Simulation summary

Within r²SCAN, CuSc2TaN4 (Pbca, #61) is found to have an average volume per atom of 12 A^3/atom. Within HSEsol, Na6Li5Cu3SnTe9 (C2221) is found to have a theoretical band gap of 1.0 eV. CO2(100) surface (Pa-3, #205) was studied in r²SCAN+rVV10, where its surface formation energy equals 0.1 J/m^2. Li8Mn3Ge4O15 (Cm, #8) was studied in r²SCAN+U, where its E_form equals -2.1 eV atom⁻¹. Sr3MnAsF5 (P4/nmm, #129) was studied in r²SCAN+U, where its total magnetic moment per atom equals 0.0 μB/atom. Co2HfSi (Fm-3m) (double counting: fixed, kelvin: 600) was studied in r²SCAN+DMFT at 600 K with a fixed double counting, where its magnetic-ion character at the poorer band edge in DMFT, set to 0 if gapless or if a wide band determines the gap equals 0.00 %. PtOF2 (Pnnm, #58) was studied in r²SCAN+rVV10, where its total magnetic moment per atom equals 0.0 μB/atom. Within r²SCAN+rVV10, LiYMo3O8 (P3m1) is found to have a total magnetic moment per atom of 0.0 μB/atom.